Calculated properties

crystal, case, functional, remark, O 1s BE shift (initial state only) vs. mean O BE of the defect-free film [eV], change in the atom's initial-state O 1s binding energy on introducing the defect [eV]
amorphous InGaZnO4 (cooled at 3 K/ps), "O atom (bonded to 3 In and 1 Zn; 3.21 Å from the defect) at interstitial H (charge -1; as a hydroxyl; nearest metals Ga at 2.4 Å, Zn at 2.5 Å, Zn at 2.6 Å, In at 2.7 Å and In at 2.8 Å)", DFT (r2SCAN), "not checked against measurements; a learned potential made the glass; metals trap two of the electrons, and in HSE06 such forms are almost never as stable as charge +1; includes a lasting rearrangement of the glass; without the cell's charged background, about 0.2 eV higher per unit of positive charge; with the core hole its sign may differ", -0.26, -0.40